Calculated properties

1. monoclinic HfO2 (P21/c), vacancy of O, charge -1, spin 1/2, on the O site with 4 Hf at a mean 2.20 Å, about C1 symmetry, nucleus: Hf with 6 O at 2.09 to 2.21 Å, 3.26 Å from the atom with the most spin: hybrid DFT (HSE06) (remark: hardly checked against measurements for such a metal; the orbital term is left out, and may be large; the isotropic part lacks core polarization) isotropic hyperfine coupling constant of ¹⁷⁷Hf -17.6 MHz, ¹⁷⁷Hf anisotropic hyperfine parameter b (A∥ = a + 2b) 7.40 MHz
2. ordered Hf0.5Zr0.5O2 (Pc), carbon-on-oxygen substitution, polar orthorhombic phase, Hf and Zr in alternate (001) planes, charge -1, spin 1/2, on the O site with 2 Hf and 2 Zr at a mean 2.19 Å, about C1 symmetry, nucleus: Hf with 7 O at 2.04 to 2.25 Å, 4.23 Å from the atom with the most spin: PBEsol on HSE06 geometries (remark: this charge is never the stable one; the isotropic part lacks core polarization) isotropic hyperfine coupling constant of ¹⁷⁷Hf 11.8 MHz, ¹⁷⁷Hf anisotropic hyperfine parameter b (A∥ = a + 2b) 0.79 MHz